Calculated properties

Formula, Theory, Shortest bond from adsorbate Mo to surface Si [Å], Shortest bond from adsorbate Mo to surface Mo [Å], Shortest bond from adsorbate Cl to surface Mo [Å], Shortest bond from adsorbate Cl to surface Si [Å], Shortest bond from adsorbate O to surface Mo [Å], Longest Mo-Cl bond length within the adsorbate [Å]
MoOCl4* on tetragonal MoSi2(110) (Mo/Si termination), rev-vdW-DF2, 2.55, 2.93, 2.46, 2.72, 2.03, 2.56